Computed values

monoclinic HfO2, Ni_i, defect charge of +2; PBEsol; distance from Ni to O (the 4 nearest O) 1.85 Å; stretching force constant between Ni and O (the 4 nearest O) 11.7 eV/Å²; distance from Ni to Hf (the 2 nearest Hf) 2.50 Å; stretching force constant between Ni and Hf (the 2 nearest Hf) 6.6 eV/Å²